Calculated properties

r2SCAN meta-GGA gives the (11-20) Cd$_2$Zn$_3$S$_2$Te$_3$ surface (No. 160) (6.3 Å thick layer) a CBM depth below vacuum of 3.60 eV.